First-principles data

According to DFT-r2SCAN, Sc2GaGe (Amm2) has an interband ε2 (3 eV) of 12 and an interband ε2 (5 eV) of 12.